First-principles data

VCrB (Ima2); r2SCAN (remark: doubtful: the cell and its end members may not have kept one structure); energy of mixing from Cr2B and V2B in the I4/mcm structure: -13.02 meV/atom
V$_3$CrB$_2$ (Fmm2); HSE06 (remark: doubtful: the cell and its end members may not have kept one structure); energy of mixing from Cr2B and V2B in the I4/mcm structure: -0.614 meV/atom